Calculations on P-decorated Σ5 (310)[001] symmetric tilt GB in face-centred cubic Rh (1.09 solute atoms/nm²) with r2SCAN (remark: this method missed its lab check) yield a segregation energy at the most stable site, relative to the most stable site in bulk Rh (negative = bound) of -1.80 eV.